Calculated properties

Task: estimate the DFT-PBEsol result for Ta (space group Im-3m, no. 229) (uniaxial strain ∥ [001]: +2%, transverse dimensions constant).
Answer: resistivity times mean free path, ρλ (in the basal plane) 4.162 10⁻¹⁶ Ω m², resistivity times mean free path, ρλ (along c) 4.369 10⁻¹⁶ Ω m², energy relative to the unstrained cell 6.136 meV/atom and uniaxial stress, positive in tension 5.271 GPa

Task: estimate the DFT-PBEsol result for WTi2 (space group P-3m1, no. 164).
Answer: resistivity times mean free path, ρλ (in the basal plane) 8.749 10⁻¹⁶ Ω m² and resistivity times mean free path, ρλ (along c) 4.495 10⁻¹⁶ Ω m²